Simulation summary

The (100) surface plane of Zn2Ag3Mg3 (space group Immm) (8.3 Å film) was studied in r²SCAN, where its surface energy equals 1.05 J/m2.

Within GGA-PBEsol, the (100) surface plane of VZn2AcN4 (space group I-42m) (8.0 Å film) is found to have an electron affinity of 4.60 eV.

Within vdW-DF2, the (010) surface of BaZnGa (space group Pnma) (7.3 Å film) is found to have a density of states within about 0.2 eV of the Fermi level of 0.829 states/eV per atom.

An isolated sheet of ordered GaTe0.5Se0.5 (space group P63mc) (2 layers) was studied in DFT-LDA, where its hole mass (harmonic mean over directions) equals 1.621 m_e.

Within HISS, the (010) surface plane of Co2RhSc3Ge3 (space group Amm2) (5.5 Å film) is found to have a calculated band gap of 0.00 eV.

Within AM05, the neutral Mn self-interstitial (Mn(i)) in rosiaite-type MnSb2O6 (27-atom cell, from the pure elements) (remark: doubtful: it includes the strain energy of another functional's geometry) is found to have a formation energy of 1.79 eV.

A neutral Ti vacancy (V(Ti)) in Ni9TiSi2 (space group P4/mmm) (48-atom cell, from the pure elements) was studied in r²SCAN, where its formation energy equals 3.92 eV.

Within r²SCAN, neutral Cu on the Pd site (Cu(Pd)) in InCuPd2 (space group P4/mmm) (32-atom cell) is found to have a density of states within about 0.4 eV of the Fermi level of 0.261 states/eV per atom.

Within r2SCAN+D3(BJ), Zr substituting for Bi (site 2 of 2) in SrBi2O4 (space group C2/m) (1 in 8) (remark: doubtful: differences from other cells or methods may come from unequal k-meshes, smearings or other settings) is found to have a largest spin moment on one atom of 0.127 μB.

A Co substitutional on vanadium (Co(V)) (next to 6 N) in V2Zr4C3N3 (space group P3m1) (1 in 6) was studied in r²SCAN, where its substitution energy equals 2.39 eV.

Within GGA-PBEsol, a neutral Ni vacancy (V(Ni)) in AlNiCoRh (space group I-4m2) (32-atom cell) (remark: doubtful) is found to have a net spin moment of the cell of 15.89 μB.

Cu3SbTe4 (space group I-42m) was studied in GGA-PBEsol, where its formation energy equals -0.02 eV/atom.

Within HSE, the (110) surface of MgAu2Bi (space group P4/mmm) (12.1 Å film) (remark: doubtful: it includes the strain energy of another functional's geometry) is found to have a surface energy of 0.56 J/m2.

SrCaS2 (space group I41/amd) was studied in GGA-PBEsol, where its hole mass (harmonic mean over directions) equals 0.484 m_e, its shear modulus (Hill average) equals 37.42 GPa, its Young's modulus (Hill average) equals 92.10 GPa, its elastic constant C11 equals 128.8 GPa, its elastic constant C12 equals 19.88 GPa and its elastic constant C13 equals 20.87 GPa.

Within GGA-PBEsol, CoTiGe (space group Pnma) is found to have a formation energy of -0.69 eV/atom.

Within GGA-PBEsol, HfZr3Ti4Mn4Ru4 (space group P-43m) is found to have a density of states within about 0.4 eV of the Fermi level of 0.826 states/eV per atom, a spin polarisation near the Fermi level of -19.54 %, a largest spin moment on one atom of 0.387 μB, a magnetocrystalline anisotropy (positive for an easy axis) of 0.000 meV/atom, a magnetocrystalline anisotropy per volume (positive for an easy axis) of 0.000 MJ/m³ and an orbital moment of the most magnetic element of 0.012 μB.

A slab model of the (001) surface of AlNi4 (about 7 Å thick) was studied in vdW-DF-cx (remark: doubtful: a missing or small moment may come from starting with too little spin, or none), where its density of states within about 0.2 eV of the Fermi level equals 1.612 states/eV per atom.

CrMo4V4 (space group I4/mmm) was studied in r²SCAN, where its density of states within about 0.2 eV of the Fermi level equals 0.724 states/eV per atom.

InCaBr3 (space group Cmcm) was studied in HSE, where its lattice constant a equals 4.286 Å, its lattice constant b equals 14.40 Å, its lattice constant c equals 10.95 Å, its density equals 3.879 g/cm³, its mean distance to the nearest neighbour equals 2.967 Å and its shortest distance between two atoms equals 2.905 Å.

Within HSE, M'-TaDyO4 (remark: not the ground state) is found to have a largest spin moment on one atom of 4.937 μB.

A neutral interstitial Cu atom (Cu(i)) in ordered Sn0.125Si0.875 (space group P21/m) (32-atom cell) was studied in r²SCAN, where its largest shift of a host atom equals 0.636 Å.

Within HSE, the (11-20) surface plane of Ga2Ni2LaMg (space group P-3m1) (6.3 Å film) is found to have a calculated band gap of 0.00 eV.

Within WC, chalcopyrite SnCdSb2 is found to have a shear modulus (Hill average) of 17.56 GPa, a Young's modulus (Hill average) of 46.31 GPa, an elastic constant C11 of 57.89 GPa, an elastic constant C12 of 35.75 GPa, an elastic constant C13 of 34.51 GPa and an elastic constant C33 of 57.68 GPa.

The (10-10) surface plane of Al3PdZr2 (space group P63/mmc) (13.9 Å film) was studied in GGA-PBEsol, where its surface energy equals 1.82 J/m2.

Al16WPd7 (space group P4/mmm) (far pair) was studied in GGA-PBEsol, where its density of states within about 0.4 eV of the Fermi level equals 0.407 states/eV per atom and its interaction energy of the pair (negative for attraction) equals -0.148 eV.

Within GGA-PBEsol, the (001) surface plane of Zn2YGe2 (space group Cmcm) (7.9 Å film) is found to have a calculated band gap of 0.00 eV.

Within HSE, a neutral interstitial Cu atom (Cu(i)) in ordered Ga0.2Al0.8Sb (space group I-4) (30-atom cell) (remark: doubtful: the moment doesn't fit the electron count, so bands are partly filled on this k-mesh) is found to have a calculated widest gap near the Fermi level of 0.833 eV, a calculated gap between filled and empty levels of 0.000 eV, a net spin moment of the cell of 0.758 μB and a largest spin moment on one atom of 0.116 μB. Experimentally, Ga0.2Al0.8Sb (alloy, F-43m) has a band gap of 1.49 eV (300 K, cast ingot, p-type 8.6e17 to 2.8e18 cm-3, optical).

Within HSE, a sheet of Cr2PdTe6 (space group P-31m) (1 layer) is found to have a work function of 5.43 eV.

Within DFT-LDA, the (100) surface plane of ordered Cd0.5Hg0.5S0.5Se0.5 (space group Pmn21) (6.3 Å film) (remark: doubtful: it includes the strain energy of another functional's geometry) is found to have a surface energy of 0.36 J/m2.

A neutral O vacancy (V(O)) in GaLaOSe2 (space group Pca21) (40-atom cell) was studied in r²SCAN, where its mean outward shift of the defect site's first shell of neighbours equals 0.204 Å and its largest shift of a host atom equals 0.636 Å.

Within r²SCAN, a neutral Sr vacancy (site 2 of 2) in Sr4CaTe5 (space group I4/mmm) (30-atom cell) (remark: doubtful: the moment doesn't fit the electron count, so bands are partly filled on this k-mesh) is found to have a calculated widest gap near the Fermi level of 1.731 eV and a calculated gap between filled and empty levels of 0.000 eV.

A neutral Tl interstitial in BaTlO6I (space group P312) (27-atom cell) was studied in r2SCAN+D3(BJ)-ATM, where its calculated gap between filled and empty levels equals 0.239 eV.